* Ge (Fd-3m) with As on 3.12% of the Ge sites (1.4×10²¹ cm⁻³), periodic array of neutral dopants, at the undoped r2SCAN lattice, no spin-orbit coupling, conduction band edge taken at L: DFT (r2SCAN) (remark: the same calculation in HSE06 missed its lab check; the sampled k-points may miss some valleys) optical (conductivity) effective mass of electrons 0.204 m0, unscreened plasma frequency 3.04 eV
* gas-phase dissociation TiCp(OH)3⁻ → TiCp(OH)2 + OH⁻: ωB97M-V//ωB97X-D3(BJ) (remark: not checked against measurements) D(0 K) 2.85 eV
* orthorhombic YRhGe in Pnma, r2SCAN cell and atomic positions, with c > a > b: hybrid DFT (HSE06) Sharvin conductance per unit area through the (111) plane 0.325 ×10¹⁵ S/m²
* otherwise clean Si(001)-2×1, band of the bend of SnH bonded to three Si (2 modes per cell) at the reacting site before the step Cl* + H* → HCl(g) (at neighbouring atoms of two dimers in one row (Si-Cl and Sn-H)), 2.4 nm² cell: rev-vdW-DF2 (remark: not checked against measurements) IR intensity per cell with the field normal to the surface 0.2 km/mol
* a-InGaZnO4 (low density, 5.53 g/cc), O atom (bonded to 1 In and 2 Ga at 1.83 to 2.14 Å), quenched structure 5, no defects: LAK on r2SCAN geometries (remark: such values missed their lab check; a learned potential made the glass) C_Q(¹⁷O) 4.94 MHz
* an isolated pair of neutral Si and Pd atoms, lowest electronic state found, classical scattering by the repulsive part of the potential, by centre-of-mass energy: scalar-relativistic r2SCAN (remark: not checked against measurements) σ_m at 100 eV 3.59 Å², σ_m at 300 eV 2.27 Å², σ_m at 1000 eV 1.15 Å², σ_m at 3000 eV 0.553 Å²
* B in place of one Si atom in the top plane of the Ru/Si-terminated CsCl-type RuSi(110) surface: RPBE on rescaled rev-vdW-DF2 geometries (remark: the same calculation in rev-vdW-DF2 missed its lab check on pure metals) formation energy of substitutional B at the Si site relative to BH3(g) − 3/2 H2(g) and Si(s) 1.26 eV, energy of the impurity at this site relative to the same kind of site 4.2 Å deep (negative means more stable here) 0.46 eV
* isolated Rh⁰–W⁰ atom pair, lowest electronic state found, relative to the separated-atom limit: scalar-relativistic MP2 (remark: not checked against measurements; lacks spin-orbit coupling, which matters here; far from CCSD(T), as second order isn't enough) interaction potential at an internuclear distance of 1.5 Å 10.52 eV, interaction potential at an internuclear distance of 1.6 Å 2.787 eV, interaction potential at an internuclear distance of 1.8 Å -4.114 eV
* gas-phase elimination of atomic hydrogen from CF3CHF⁺ yielding CF3CF⁺, parent molecule: 1,2,2,2-tetrafluoroethyl radical: ωB97M-V//ωB97X-D3(BJ) (remark: not checked against measurements) D(0 K) 4.88 eV
* AbC BcA-stacked parallel PtS2 bilayer, anion positions in capital letters, lowest atomic plane first: optB86b-vdW (remark: not checked against measurements) E_v vs. top-surface vacuum level -6.099 eV, CBM energy referenced to the top-surface vacuum level -4.905 eV
* Al2NiSc in Cmcm, (001) top surface, current in that plane and perpendicular to [100], single crystal with fully diffuse surfaces: r2SCAN + a Boltzmann size-effect model (remark: not checked against measurements; its bulk resistivity comes from a calculation that missed its lab check) 295 K resistivity of a 5 nm-thick film 29.1 μΩ-cm, 295 K resistivity of a 10 nm-thick film 25.3 μΩ-cm, 295 K resistivity of a 20 nm-thick film 23.1 μΩ-cm
* ferroelectric LiNbO3 in R3c, Ru on the Li site (RuLi): DFT (r2SCAN) Q_Bader(Ru), q = +7 2.49 e, Q_Bader(Ru), q = +6 2.39 e, Q_Bader(Ru), q = +5 2.27 e, Q_Bader(Ru), q = +4 2.16 e, Q_Bader(Ru), q = +3 1.90 e, Q_Bader(Ru), q = +2 1.58 e